Computed values

With PET-OMAD-S (machine-learned potential), we obtain for the Sr-Au-Ga compound Sr2Au3Ga (Pmm2) (remark: without LO-TO splitting) a highest zone-center phonon frequency of 186 cm-1. With HISS, we obtain for hafnium monosulfide (I41md) ((001) in-plane biaxial strain of -3%) an energy relative to the unstrained cell of 35.80 meV/atom and a mean in-plane stress, positive in tension of -11.73 GPa.